gaseous ScCl2
functional: ωB97X-D3(BJ)
dipole moment μ: 0.02 D